First-principles data

formula  space group  system  functional  remark  result
Ta5B2Ge  Fmmm  Nb substituting for Ta (4-fold site), 1 in 20  PET-MAD-S 1.6 (machine-learned potential)  -  energy of substitution 0.00 eV
ordered Sn$_3$SbTe$_{0.5}$Se$_{1.5}$  P-1, No. 2  P on the Se site ($\mathrm{P_{Se}}$) (site 2 of 2), 1 of 9 replaced  HSE06  doubtful: the cells may differ in a second way, such as a distortion that only some of them made, so their differences needn't come from the stated change  energy of substitution 0.78 eV
YCu$_2$As$_2$(11-20) slab  P-3m1, No. 164  t$_{film}$ = 6.0 Å  N12  -  E$_{vac}$ − E$_F$ 4.00 eV
LaVOSe$_2$(010) slab  C2/m, No. 12  t$_{film}$ = 3.9 Å  HSE06  doubtful: it includes the strain energy of another functional's geometry  E$_{surf}$ 0.43 J/m2
Li$_2$MgI$_4$  Cmmm, No. 65  neutral I vacancy ($\mathrm{V_{I}}$) (5-fold site), cell size N$_{atoms}$ = 42  HSE12s  -  computed widest band gap in the vicinity of the Fermi level 2.918 eV; computed energy gap between occupied and unoccupied states 1.070 eV; total spin moment m$_s$ of the cell 1 μB; largest local magnetic moment (spin contribution) 0.091 μB
Zr3C2  R-3m  neutral Zr vacancy (6-fold site), 35-atom cell, C-rich  PBEsol  -  formation energy E$_f$ 6.38 eV
zinc selenite (ZnSeO$_3$)  Pnma, No. 62  Ag on the Zn site ($\mathrm{Ag_{Zn}}$), 1 of 8 replaced  r2SCAN+D3(BJ)  -  total spin moment m$_s$ of the cell 1 μB; largest local magnetic moment (spin contribution) 0.445 μB
Pt5NiGe4  Amm2  (010) surface, 3.5 Å film  HSE06  -  computed E$_g$ 0.35 eV
Hf$_2$CuSi$_4$(001) slab  Cmcm, No. 63  t$_{film}$ = 9.1 Å  HISS  -  E$_{vac}$ − E$_F$ 4.50 eV
B3NPAs  Cm  neutral B-on-As antisite, 24-atom cell, from the pure elements  optB86b-vdW  doubtful: it includes the strain energy of another functional's geometry  formation energy E$_f$ -0.01 eV
ScHfAg(001) slab  Pnma, No. 62  t$_{film}$ = 12.0 Å  LDA  -  E$_{vac}$ − E$_F$ 3.23 eV
Ti$_2$GaC MAX phase  P6$_3$/mmc, No. 194  W on the Ga site ($\mathrm{W_{Ga}}$), 1 of 8 replaced  r²SCAN  -  energy of substitution 3.02 eV